Simulation summary

Within DFT (r2SCAN), Ta3Mo5 (space group No. 44) (biaxial ε_∥ = -1%, (100) plane) is found to have a mean density of states in a window of roughly ±0.2 eV centred on E_F of 0.466 states/eV per atom, an energy relative to the unstrained structure of 5.348 meV/atom and an average in-plane normal stress (+ tensile, − compressive) of -5.146 GPa.